r²SCAN gives monoclinic Y₂Cu₂MgS₅ (P2₁/c) a ΔEf of -1.60 eV/atom.

r2SCAN+U gives monoclinic Sr₂LaCoO₅ (C2) a ΔEf of -2.77 eV/atom.

r²SCAN predicts that hexagonal MnNb₂N₃ (P6₃/mcm) has a ΔEf of -1.10 eV/atom.

r²SCAN predicts that Ta3N2 (C2/m) has a ΔEf of -0.96 eV/atom.

r2SCAN+rVV10 predicts that orthorhombic Nb₂VS₄ (Pmma) has a ΔEf of -1.28 eV/atom.

r²SCAN predicts that Mn2Co4Ga (P63/mmc) has a ΔEf of -0.08 eV/atom.

r2SCAN+rVV10 gives WP2Se7 (P-1) a ΔEf of -0.18 eV/atom.

r2SCAN+U predicts that triclinic TlNiInI₆ (P1̄) has a ΔEf of -0.55 eV/atom.

r2SCAN+rVV10 predicts that LaBiRuO5 (P21/c) has a ΔEf of -2.07 eV/atom.

r²SCAN gives monoclinic Sn₄C (P2₁/m) a ΔEf of 0.06 eV/atom.

r²SCAN predicts that tetragonal FeCoGa₂ (P4/mmm) has a ΔEf of -0.06 eV/atom.

r²SCAN predicts that monoclinic PaNi (P2₁/m) has a ΔEf of -0.34 eV/atom.

r2SCAN+rVV10 predicts that trigonal Cd₂AsSe₄F (P3̄m1) has a ΔEf of -0.48 eV/atom.

r2SCAN+rVV10 gives orthorhombic TaPd₂Se₄ (Pbam) a ΔEf of -0.61 eV/atom.

r²SCAN predicts that monoclinic Ti₄C (C2/m) has a ΔEf of -0.43 eV/atom.

r2SCAN+rVV10 gives orthorhombic ZrSiTe₄ (Cmc2₁) a ΔEf of -0.57 eV/atom.

r²SCAN predicts that TiWN3 (Cm) has a ΔEf of -1.03 eV/atom.

r²SCAN gives orthorhombic Mg₂SbN₃ (Ccc2) (no spin) a ΔEf of -0.35 eV/atom.

r²SCAN predicts that monoclinic RaRhCuH₆ (P2₁/c) has a ΔEf of -0.36 eV/atom.

r²SCAN predicts that orthorhombic Zr₁₂O₁₁ (Pmm2) (no spin) has a ΔEf of -2.78 eV/atom.

r2SCAN+U predicts that monoclinic FeInHf₂O₆ (Pc) has a ΔEf of -2.90 eV/atom.

r²SCAN predicts that hexagonal BaIr₅B₃ (P6̄m2) has a ΔEf of -0.31 eV/atom.

r²SCAN gives monoclinic RbCe₃HgO₇ (C2/m) a ΔEf of -2.96 eV/atom.

r²SCAN gives cubic InWO₃ (Pm3̄m) a ΔEf of -1.67 eV/atom.

r²SCAN gives rhombohedral TiW₈Mn (R3̄m) a ΔEf of 0.02 eV/atom.

r²SCAN gives monoclinic La₅YGe₄ (Cc) a ΔEf of -0.87 eV/atom.

r2SCAN+rVV10 predicts that rhombohedral Zr₃Se₅ (R3̄m) has a ΔEf of -1.50 eV/atom.

r2SCAN+rVV10 predicts that Tl4SnS3 (P4/ncc) has a ΔEf of -0.42 eV/atom.

B3LYP predicts that Ir2WO6 (Pna21) has a ΔEf of -1.43 eV/atom.

HSE06 gives tetragonal BaAcGe₃ (I4̄2d) a ΔEf of -0.68 eV/atom.

r²SCAN gives orthorhombic Y₃Au₂Ga₉ (Immm) a ΔEf of -0.59 eV/atom.

r²SCAN gives monoclinic BaAl₂Ge (C2/m) a ΔEf of -0.41 eV/atom.